Simulation summary

a free-standing (111) film of 6 cation layers cut from polar orthorhombic (Pca21) HfO2, polar axis c, with 1 × (OH⁻ added on the positive face and H⁺ added on the negative face), doped with 1 Ti for Hf per 45 Å² cell, dopants in the middle layers; r²SCAN+rVV10 (remark: not checked against measurements); mean effective coordination number (ECoN) of Ti 6.1; mean titanium bond length ⟨d⟩ 2.026 Å; ⟨q_Bader⟩ of Ti 2.35 e; mean change in the vectors of bonds distant from the dopant sites 0.01 Å
freestanding (110)-oriented rutile SnO₂ (P42/mnm) film 6 cation layers thick, unterminated 2×1 slab cell, 43 Å², 1 Ti replacing Sn, dopants in the middle of the slab; r²SCAN+rVV10 (remark: not checked against measurements); mean effective coordination number (ECoN) of Ti 6.0; mean titanium bond length ⟨d⟩ 1.989 Å; ⟨q_Bader⟩ of Ti 2.40 e; mean change in the vectors of bonds distant from the dopant sites 0.00 Å
free-standing (111) slab of monoclinic (P21/c) Hf₀.₅Zr₀.₅O₂ with 6 cation layers, Hf and Zr in alternate planes, bare, doped with 1 Ti for Hf per 49 Å² cell, dopants in the outermost cation layer; r²SCAN+rVV10 (remark: not checked against measurements); mean effective coordination number (ECoN) of Ti 3.8; mean titanium bond length ⟨d⟩ 1.859 Å; ⟨q_Bader⟩ of Ti 2.25 e; mean change in the vectors of bonds distant from the dopant sites 0.01 Å